First-principles data

[r2SCAN] 3C-SiC, Fe on the Si site (Fe_Si), charge-neutral: distance from Fe to C (the 4 nearest C) = 1.90 Å, stretching force constant between Fe and C (the 4 nearest C) = 9.5 eV/Å²
[PBEsol] cubic diamond (C), Fe interstitial (Fe_i), neutral defect with 2 unpaired electrons (remark: from a small supercell, whose images affect the defect strongly): distance from Fe to C (the nearest C) = 1.72 Å, stretching force constant between Fe and C (the nearest C) = 29.2 eV/Å², distance from Fe to C (the 2nd to 3rd nearest C) = 1.77 Å, stretching force constant between Fe and C (the 2nd to 3rd nearest C) = 23.8 eV/Å², distance from Fe to C (the 4th nearest C) = 1.81 Å, stretching force constant between Fe and C (the 4th nearest C) = 19.3 eV/Å²